Simulation summary

r²SCAN+rVV10 gives Sn3O4F4 in C2/c a net magnetic moment μ of 0.00 Bohr magnetons per atom.

GGA-PBEsol predicts that In5Rh6Ta in #65 has a net magnetic moment μ of 0.00 Bohr magnetons per atom.

r²SCAN predicts that Y12Hf15N28 in R-3m has a net magnetic moment μ of 0.00 Bohr magnetons per atom.

r²SCAN gives AlTa7C8 in #225 a net magnetic moment μ of 0.00 Bohr magnetons per atom.

r²SCAN+rVV10 gives TcBe7Hg32Se40 in #81 a net magnetic moment μ of 0.00 Bohr magnetons per atom.

r²SCAN predicts that W3Sr5O14 in #41 has a net magnetic moment μ of 0.00 Bohr magnetons per atom.

r²SCAN gives BiTaHf2 in #129 a net magnetic moment μ of 0.00 Bohr magnetons per atom.

r²SCAN+rVV10 gives GaAl3Te4 in P3m1 a net magnetic moment μ of 0.00 Bohr magnetons per atom.